First-principles data

Ca₅MgSSe₅ (space group Cm, no. 8) by HLE17 -> directionally averaged hole effective mass (harmonic mean) 0.540 mₑ
KRb3Ge2As4 (space group Cm) by DFT-PBEsol -> directionally averaged hole effective mass (harmonic mean) 0.855 mₑ, arithmetic mean of the Voigt and Reuss shear moduli 9.07 GPa, E_Hill 23.67 GPa, ω_max(Γ) of the simulation cell 267.3 cm⁻¹, mixing energy relative to Rb₂GeAs₂ and K₂GeAs₂ in the Ibam structure 1.874 meV/atom, Poisson's ratio from the Hill-averaged bulk and shear moduli 0.304
MgGeN₂ (space group I-42d, no. 122) by DFT-r2SCAN -> directionally averaged hole effective mass (harmonic mean) 0.591 mₑ
MgN6 (space group Fddd) by DFT-PBEsol (remark: doubtful) -> directionally averaged hole effective mass (harmonic mean) 3.657 mₑ